formula & system & theory & remark & result \\
\hline
Be/Sn co-substituted wurtzite GaN with cation-site fractions of 12.5% Be and 12.5% Sn & σ = 0, monodomain, single SQS configuration, Ga$_{36}$Be$_{6}$Sn$_{6}$N$_{48}$ & r2SCAN+rVV10 & - & clamped-ion piezoelectric constant e33 -0.79 C/m²; internal-strain part of the piezoelectric constant e33 1.68 C/m²; clamped-ion elastic constant C33 452 GPa \\
wurtzite Al0.83Sc0.17N with O on 6.25% of the anion sites and compensating vacancies on 2.08% of the cation sites & stress-free, one quasi-random Al39Sc8N45O3 cell, single domain & r2SCAN+rVV10 & - & clamped-ion piezoelectric constant e33 -0.47 C/m²; internal-strain part of the piezoelectric constant e33 2.66 C/m²; clamped-ion elastic constant C33 406 GPa \\
cation-deficient wurtzite Zn$_{0.67}$Mg$_{0.33}$O with 2.08% of cation sites vacant to compensate Ge on 2.08% of cation sites & σ = 0, monodomain, single SQS configuration, Zn$_{30}$Mg$_{16}$GeO$_{48}$ & r2SCAN+rVV10 & - & clamped-ion piezoelectric constant e33 -0.46 C/m²; internal-strain part of the piezoelectric constant e33 1.86 C/m²; clamped-ion elastic constant C33 287 GPa \\
ZrO$_{2}$ (polar orthorhombic Pca2₁) doped with Y on 6.25% of the cation sublattice and charge-balanced by vacancies on 1.56% of O sites & biaxially strained (+1%) (001) film, one Zr$_{30}$Y$_{2}$O$_{63}$ special quasi-random supercell, monodomain state, direction 1 the long axis and direction 3 the polar axis, with P measured from fluorite & r2SCAN+rVV10 & - & clamped-ion piezoelectric constant e33 0.59 C/m²; internal-strain part of the piezoelectric constant e33 -2.38 C/m²; clamped-ion elastic constant C33 407 GPa \\
wurtzite GaN doped with 16.7% Y on the cation sites & single-domain (0001) epitaxial film, 0% biaxial strain, alloy modeled by one Ga$_{40}$Y$_{8}$N$_{48}$ SQS & r2SCAN+rVV10 & - & clamped-ion piezoelectric constant e33 -0.86 C/m²; internal-strain part of the piezoelectric constant e33 2.22 C/m²; clamped-ion elastic constant C33 388 GPa \\
wurtzite GaN with Ca on 8.33% of the cation sites and Si on 8.33% of the cation sites & (0001) film at -2% biaxial strain, one quasi-random Ga40Ca4Si4N48 cell, single domain & r2SCAN+rVV10 & - & clamped-ion piezoelectric constant e33 -0.89 C/m²; internal-strain part of the piezoelectric constant e33 1.37 C/m²; clamped-ion elastic constant C33 469 GPa \\
Hf$_{0.5}$Zr$_{0.5}$O$_{2}$ (polar orthorhombic Pca2₁) doped with Sc on 12.5% of the cation sublattice and charge-balanced by vacancies on 3.12% of O sites & biaxially strained (-2%) (111) film, one Hf$_{14}$Zr$_{14}$Sc$_{4}$O$_{62}$ special quasi-random supercell, monodomain state, direction 1 the long axis and direction 3 the polar axis, with P measured from fluorite & r2SCAN+rVV10 & the polar phase is strongly distorted; functionals disagree widely & clamped-ion piezoelectric constant e33 0.47 C/m²; internal-strain part of the piezoelectric constant e33 -0.83 C/m² \\
HfO$_{2}$ (polar orthorhombic Pca2₁) doped with Ba on 3.12% of the cation sublattice and charge-balanced by vacancies on 1.56% of O sites & biaxially strained (-3%) (001) film, one Hf$_{31}$BaO$_{63}$ special quasi-random supercell, monodomain state, direction 1 the long axis and direction 3 the polar axis, with P measured from fluorite & r2SCAN+rVV10 & functionals disagree widely & clamped-ion piezoelectric constant e33 0.63 C/m²; internal-strain part of the piezoelectric constant e33 -1.23 C/m² \\
Li/Hf co-substituted wurtzite GaN with cation-site fractions of 8.33% Li and 16.7% Hf & σ = 0, monodomain, single SQS configuration, Ga$_{36}$Hf$_{8}$Li$_{4}$N$_{48}$ & r2SCAN+rVV10 & - & clamped-ion piezoelectric constant e33 -0.83 C/m²; internal-strain part of the piezoelectric constant e33 2.43 C/m²; clamped-ion elastic constant C33 405 GPa \\
wurtzite GaN with substitutional Mg on 6.25% of cations, charge-compensated by N vacancies on 2.08% of the N sublattice & σ = 0, monodomain, single SQS configuration, Ga$_{45}$Mg$_{3}$N$_{47}$ & r2SCAN+rVV10 & - & clamped-ion piezoelectric constant e33 -0.79 C/m²; internal-strain part of the piezoelectric constant e33 1.65 C/m²; clamped-ion elastic constant C33 441 GPa \\
HfO$_{2}$ (polar orthorhombic Pca2₁) doped with Y on 12.5% of the cation sublattice and charge-balanced by vacancies on 3.12% of O sites & biaxially strained (+2%) (111) film, one Hf$_{28}$Y$_{4}$O$_{62}$ special quasi-random supercell, monodomain state, direction 1 the long axis and direction 3 the polar axis, with P measured from fluorite & r2SCAN+rVV10 & functionals disagree widely & clamped-ion piezoelectric constant e33 0.47 C/m²; internal-strain part of the piezoelectric constant e33 -1.15 C/m² \\
cation-codoped polar orthorhombic HfO$_{2}$ containing Lu (6.25% of cation sites) and Ta (6.25% of cation sites) & 0 GPa, Hf$_{28}$Lu$_{2}$Ta$_{2}$O$_{64}$ quasirandom supercell, single configuration, single domain, 1-axis on the long axis, 3-axis on the polarization vector as defined from cubic fluorite & r2SCAN+rVV10 & - & clamped-ion piezoelectric constant e33 0.62 C/m²; internal-strain part of the piezoelectric constant e33 -2.01 C/m²; clamped-ion elastic constant C33 452 GPa \\